ZnGa₂SiSb₄ [I4̄, tetragonal] by HSE => calculated direct band gap 0.74 eV
Sr₄Bi₃(100) surface [I4̄3d, cubic] by r²SCAN+rVV10 => γ_surf 0.68 J m-2
KVMoO₆ [Cm, monoclinic] by DD-r²SCANH with spin-orbit coupling => DD-r2SCANH minimum direct gap minus fundamental gap 0.25 eV
MgHg₃As₁₆ [P1̄, triclinic] by r²SCAN => calculated band gap E_g 0.51 eV
YPb₃(110) surface [Pm3̄m, cubic] by r²SCAN => γ_surf 0.46 J m-2
HfSe2S [P21/m], carriers: both by HSE => hole Fermi surface complexity factor (HSE06) 2.8, assured hole Fermi surface complexity factor (HSE06) 2.8, min[E_VB1(k) − E_VB2(k)] for the top two valence bands near the VBM (HSE06) 0.06 eV, directional contrast between electrons and holes in HSE06 43.2, HSE06 mean effective mass m* of the heavier charge carrier 1.47 m0
Li2GaGeO3N [Pmn21] by HSE => calculated direct band gap 3.45 eV, density 4.22 g cm⁻³, energy relative to the most stable decomposition products 102 meV/atom
Ag₃TaS₄ [Pnma, orthorhombic] by HSE (remark: relaxed again to a volume 9% larger than its try's, with a line 82% as strong at 397 cm⁻¹) => ν (strongest IR line, HSE06) 380 cm^-1
Zr₄O₅N₂ [Fmm2, orthorhombic] by HSE => calculated direct band gap 3.90 eV
Sr3LaO4 [Pm-3m] by r²SCAN => photon-energy span of the optically clear window above the lowest-lying plasmon mode 0.32 eV, width of the energy window where the principal components of Re ε differ in sign 0.00 eV, chroma √(a*² + b*²) 24, L* value 30, red–green coordinate a* -6, CIELAB b* 23
Hf₂TiPt₃Zn₃(120) surface [Pnma, orthorhombic] by r²SCAN => work function 4.27 eV
Ti₄V₄Fe₁₅Si₉ [R3m, rhombohedral] by r²SCAN => density 6.98 g cm⁻³, energy relative to the most stable decomposition products 56 meV/atom, cohesive energy (E_coh) 5.07 eV/atom, density of states at the Fermi energy 0.02 per eV per atom
Na₆(XeO₆)(O₂) [R3̄, rhombohedral] by r²SCAN => atomic volume 13.6 Å³ per atom
Mg₂CuAl₃ [P6₃/mmc, hexagonal] by GGA-PBEsol => atomic volume 16.9 Å³ per atom
TlCu3In6SiTe13 [P1], (01-1) surface by r²SCAN+rVV10 => γ_surf 0.41 J m-2
MgSb₂Te₂Se₂ [R3̄m, rhombohedral] by vdW-DF-cx => atomic volume 27.6 Å³ per atom
LiLuMg₁₈Se₁₆S₄ [P4/m, tetragonal] by r²SCAN+rVV10 => magnetization M 0.00 Bohr magnetons per atom
FeNiB2 [Pmc21] by r²SCAN => highest magnetic moment on any atom 1.82 μB, μ_0M 0.00 T, Fermi-level spin polarization magnitude 0.00 %, ferromagnetic stabilization energy relative to the lowest competing magnetic order -23 meV per magnetic atom
Ag2GaAlO4 [P-3m1] by r²SCAN => magnetization M 0.00 Bohr magnetons per atom
PaIrSn [F4̄3m, cubic] by r²SCAN => calculated direct band gap 0.44 eV, calculated band-gap energy (incl. SOC) 0.07 eV
GeOF₂ [P3₁21, trigonal] by HSE => E_form -2.18 eV/atom
Cu₄Mn₁₃Al₁₁Te₃₂(0001) surface [P3m1, trigonal] by r²SCAN+rVV10 => γ_surf 0.16 J m-2
Ti3VN3 [Cm] by GGA-PBEsol => bulk modulus 238 GPa
ullmannite-type BiIrTe(110) surface by r²SCAN+rVV10 => γ_surf 1.41 J m-2